Calculated properties

Al2PAs (R3m), at 1.5 GPa by PBE -> static dielectric constant 11